Calculated properties

When ZrPd6Ge3Si3 (space group P-6m2, no. 187) is calculated with GGA-PBEsol, the lattice constant a is 5.415 Å, the lattice constant c is 7.919 Å, the density is 8.522 g/cm³ and the mean distance to the nearest neighbour is 2.508 Å.